Computed values

Crystal, Symmetry, System, Method, Remark, Result, experiment
ordered AlTe0.5Se0.5, "R3m, rhombohedral", -, r2SCAN+rVV10, -, direction-averaged hole mass mh (harmonic mean) 0.368 m_e, -
SnPtS4, "C2/m, monoclinic", -1% biaxial strain in the (100) plane, PBE+D3(BJ), doubtful, direction-averaged hole mass mh (harmonic mean) 0.488 m_e, -
wurtzite cadmium(II) telluride, "P6_3mc, hexagonal", +2% biaxial strain in the (0001) plane, revPBE, -, direction-averaged hole mass mh (harmonic mean) 0.141 m_e; E(ε) − E(0) 5.590 meV/atom; mean in-plane stress σ∥ (positive = tensile) 1.176 GPa, unstrained CdTe (F-43m): hole mass 0.72 m_e
ordered W0.5Mo0.5Se2, "Pmmn, orthorhombic", -0.5% biaxial strain in the (010) plane, PBE+D3(BJ), -, direction-averaged hole mass mh (harmonic mean) 0.924 m_e; E(ε) − E(0) 0.764 meV/atom; mean in-plane stress σ∥ (positive = tensile) -1.154 GPa, -
Rb2SBr3I3, R3m, -, DFT-LDA, -, direction-averaged hole mass mh (harmonic mean) 0.722 m_e, -
alpha-cristobalite-like CO2, P41212, "+1.5% uniaxial strain along [001], other dimensions held", DFT (PBE), -, direction-averaged hole mass mh (harmonic mean) 1.488 m_e, -
Ga5AlP6, "Cm, monoclinic", -1% uniaxial strain along [010], DFT (PBE), -, direction-averaged hole mass mh (harmonic mean) 0.225 m_e; E(ε) − E(0) 0.934 meV/atom; uniaxial stress (tension positive) -1.342 GPa, -
ordered Hf0.5Zr0.5O2, "I4_1/a, tetragonal", +0.5% uniaxial strain along [001], DFT (PBE), doubtful, direction-averaged hole mass mh (harmonic mean) 1.310 m_e, -
Mg3SSe2, "P3m1, trigonal", -, GLLB-SC, -, direction-averaged hole mass mh (harmonic mean) 0.718 m_e, -
CaMgPCl, "R3m, rhombohedral", -, PBE+D3(BJ), -, direction-averaged hole mass mh (harmonic mean) 0.571 m_e, -
ordered LaI1.5Br1.5, "P-6, hexagonal", -, DFT (PBEsol), -, direction-averaged hole mass mh (harmonic mean) 0.681 m_e; polycrystalline shear modulus in the Voigt-Reuss-Hill approximation 14.78 GPa; Young's modulus (Voigt–Reuss–Hill average) 37.72 GPa; C11 39.91 GPa; C12 13.79 GPa, -
In3GaSe3S, "P3m1, trigonal", -, PBE+D3(BJ), -, direction-averaged hole mass mh (harmonic mean) 0.161 m_e, -
Li2S, Fm-3m, on the lattice of Li2Se, DFT (PBE), -, direction-averaged hole mass mh (harmonic mean) 0.787 m_e; polycrystalline shear modulus in the Voigt-Reuss-Hill approximation 23.55 GPa; Young's modulus (Voigt–Reuss–Hill average) 51.66 GPa; C11 60.14 GPa; C12 1.97 GPa, -
monoclinic hafnium dioxide, -, "+1% biaxial strain in the (010) plane, other dimensions held", DFT-LDA, -, direction-averaged hole mass mh (harmonic mean) 2.304 m_e, -
Pb3ZrTi2O9, "Pm, monoclinic", -, DFT (r2SCAN), doubtful, direction-averaged hole mass mh (harmonic mean) 0.557 m_e, -
ordered Ga0.75Al0.25N, "Amm2, orthorhombic", -, DFT (PBE), -, direction-averaged hole mass mh (harmonic mean) 0.488 m_e, -
SnSi5, "P2_1/m, monoclinic", -, DFT (r2SCAN), -, direction-averaged hole mass mh (harmonic mean) 0.242 m_e, -
ordered In0.4Ga0.6P, "I-4m2, tetragonal", -, DFT (PBE), -, direction-averaged hole mass mh (harmonic mean) 0.167 m_e, -
Hf3ZrS3Se5, P3m1, "+3.6% biaxial strain in the (0001) plane, other dimensions held", PBE+D3(BJ), -, direction-averaged hole mass mh (harmonic mean) 0.356 m_e; E(ε) − E(0) 26.66 meV/atom; mean in-plane stress σ∥ (positive = tensile) 4.802 GPa, -
Hf5SiN8, "F-43m, cubic", -, DFT (r2SCAN), -, direction-averaged hole mass mh (harmonic mean) 0.729 m_e, -
GeHf2O6, "C2, monoclinic", -, DFT (PBE), doubtful, direction-averaged hole mass mh (harmonic mean) 3.284 m_e, -
4H-germanium carbide, -, +1% biaxial strain in the (0001) plane, DFT (PBEsol), -, direction-averaged hole mass mh (harmonic mean) 0.399 m_e; E(ε) − E(0) 3.310 meV/atom; mean in-plane stress σ∥ (positive = tensile) 4.633 GPa, -
CuGaCl4, P2/m, -, r2SCAN+D3(BJ), doubtful, direction-averaged hole mass mh (harmonic mean) 5.204 m_e, -
Li2TaAsO6, "R-3, rhombohedral", -, PBE+U, -, direction-averaged hole mass mh (harmonic mean) 2.253 m_e, -